crystal	symmetry	theory	calculated least direct gap [eV]
RbGaSe3	Cc	HSE06 hybrid DFT	2.67